Task: estimate the rSCAN result for tetragonal BCaRu2Sn2 (P4/mmm).
Answer: density of states within about 0.4 eV of the Fermi energy 0.327 states/eV per atom

Task: estimate the DFT (r2SCAN) result for monoclinic AsCsCu (C2/m).
Answer: density of states within about 0.4 eV of the Fermi energy 0.576 states/eV per atom

Task: estimate the SCAN+rVV10 result for cubic tungsten dioxide (Fm-3m).
Answer: density of states within about 0.4 eV of the Fermi energy 1.279 states/eV per atom

Task: estimate the HISS result for monoclinic AgGa2La2 (C2/m).
Answer: density of states within about 0.4 eV of the Fermi energy 0.558 states/eV per atom

Q: What does AM05 give for Sn substituting for Ga in MgPd2Ga (P63/mmc) (1 in 8)?
A: The density of states within about 0.4 eV of the Fermi energy is 0.396 states/eV per atom.

Q: What does hybrid DFT (HSE06) give for Al incorporated on the Ga sublattice in tetragonal Ga4LaY3 (P4/mmm) (1-in-16 replacement)?
A: The density of states within about 0.4 eV of the Fermi energy is 0.371 states/eV per atom.

Task: estimate the DFT (PBEsol) result for CrTi3C3N (Cm).
Answer: density of states within about 0.4 eV of the Fermi energy 0.339 states/eV per atom and largest local spin magnetic moment μ_spin 1.602 Bohr magnetons

Q: What does HISS give for a neutral Zn vacancy (12-fold site) in orthorhombic Ir3Mg2Zn3 (Amm2) (24 atoms per supercell)?
A: The density of states within about 0.4 eV of the Fermi energy is 0.430 states/eV per atom.

Task: estimate the DFT (LDA) result for Pt2Pd13 (P-1).
Answer: density of states within about 0.4 eV of the Fermi energy 1.746 states/eV per atom

Task: estimate the vdW-DF3-opt2 result for trigonal HfSe2Te2Zr (P3m1) (remark: doubtful).
Answer: density of states within about 0.4 eV of the Fermi energy 0.284 states/eV per atom

Task: estimate the DFT (PBEsol) result for a neutral Sc vacancy (13-fold site) in MgSc3Au2 (P4/mmm) (54-atom cell).
Answer: density of states within about 0.4 eV of the Fermi energy 0.910 states/eV per atom

Q: What does DFT (r2SCAN) give for Ti substituting for Sc (next to 3 As, 1 Ge and 2 Se) in Sc4GeAs2Se (P2/m) (25% Ti)?
A: The density of states within about 0.4 eV of the Fermi energy is 0.354 states/eV per atom.

Task: estimate the DFT (PBEsol) result for Sn incorporated on the Ga sublattice in tetragonal AuGa2 (I4/mmm) (doped at 1 in 16, biaxially strained by -1% in the (001) plane).
Answer: density of states within about 0.4 eV of the Fermi energy 0.287 states/eV per atom

Q: What does DFT (r2SCAN) give for orthorhombic CoNb5PtRu5 (Imm2)?
A: The density of states within about 0.4 eV of the Fermi energy is 0.857 states/eV per atom.

Q: What does HISS give for a neutral Ta-on-Si antisite in Ta3Si2 (P4/mbm) (30-atom cell)?
A: The density of states within about 0.4 eV of the Fermi energy is 0.374 states/eV per atom.

Task: estimate the BLYP result for Ga incorporated on the Zn sublattice (site 2 of 3) in orthorhombic Al3InSr2Zn4 (C222) (1-in-12 replacement).
Answer: density of states within about 0.4 eV of the Fermi energy 0.367 states/eV per atom

Q: What does hybrid DFT (HSE06) give for orthorhombic Ag2Pt6Zn (Fmmm)?
A: The density of states within about 0.4 eV of the Fermi energy is 0.578 states/eV per atom.

Task: estimate the AM05 result for cubic Al16Ir7Ti6 (Fm-3m) (remark: doubtful).
Answer: density of states within about 0.4 eV of the Fermi energy 0.536 states/eV per atom

Task: estimate the DFT (r2SCAN) result for Se incorporated on the P sublattice in tetragonal trimolybdenum phosphide (I-42m) (25% Se substitution).
Answer: density of states within about 0.4 eV of the Fermi energy 0.698 states/eV per atom

Q: What does DFT (PBEsol) give for triclinic Te8V9 (P1) (remark: doubtful: the cells may differ in a second way, such as a distortion that only some of them made, so their differences needn't come from the stated change)?
A: The density of states within about 0.4 eV of the Fermi energy is 0.730 states/eV per atom.

Task: estimate the DFT (r2SCAN) result for I incorporated on the S sublattice in rhombohedral In5SSe2Te2 (R3m) (1-in-4 replacement).
Answer: density of states within about 0.4 eV of the Fermi energy 0.357 states/eV per atom

Q: What does DFT (PBEsol) give for La incorporated on the Ba sublattice in monoclinic BaCuIr (C2/m) (1-in-12 replacement)?
A: The density of states within about 0.4 eV of the Fermi energy is 0.529 states/eV per atom.

Task: estimate the DFT (LDA) result for tetragonal AgAl4Ca2Ga3 (P-4m2).
Answer: density of states within about 0.4 eV of the Fermi energy 0.285 states/eV per atom

Task: estimate the DFT (PBEsol) result for a neutral As vacancy (next to 3 Ni) in hexagonal As2CuNiSr2 (P-6m2) (24 atoms per supercell) (remark: doubtful).
Answer: density of states within about 0.4 eV of the Fermi energy 0.446 states/eV per atom

Task: estimate the hybrid DFT (HSE06) result for neutral antisite B on the C sublattice (site 2 of 2) in tetragonal BC2LaY (I4mm) (25 atoms per supercell).
Answer: density of states within about 0.4 eV of the Fermi energy 0.232 states/eV per atom

Q: What does DFT (LDA) give for a neutral Sn vacancy in tetragonal NiSnZr4 (P4/mcc) (24 atoms per supercell)?
A: The density of states within about 0.4 eV of the Fermi energy is 1.300 states/eV per atom.

Task: estimate the DFT (r2SCAN) result for a neutral Sn vacancy (site 2 of 3) in tetragonal AgBa2Sn4Zn3 (P-4m2) (30 atoms per supercell).
Answer: density of states within about 0.4 eV of the Fermi energy 0.292 states/eV per atom

Task: estimate the HISS result for a neutral Se vacancy (site 4 of 5) in TaSn4Se10 (P-3m1) (45-atom cell) (remark: doubtful: the cells may differ in a second way, such as a distortion that only some of them made, so their differences needn't come from the stated change).
Answer: density of states within about 0.4 eV of the Fermi energy 0.040 states/eV per atom

Task: estimate the HSEsol result for a neutral O vacancy (5-fold site) in Na4TcO5 (I4) (30-atom cell).
Answer: density of states within about 0.4 eV of the Fermi energy 0.347 states/eV per atom

Task: estimate the hybrid DFT (HSE06) result for I substituting for S in 1T-TaS2 (P-3m1) (5.56% I).
Answer: density of states within about 0.4 eV of the Fermi energy 0.211 states/eV per atom

Task: estimate the AM05 result for Zr incorporated on the W sublattice (15-fold site) in monoclinic pentatungsten trisilicide (C2/c) (1-in-20 replacement).
Answer: density of states within about 0.4 eV of the Fermi energy 0.527 states/eV per atom

Q: What does DFT (r2SCAN) give for Zr substituting for Y in Y2Co3Ge (R-3m) (1 in 8)?
A: The density of states within about 0.4 eV of the Fermi energy is 0.996 states/eV per atom.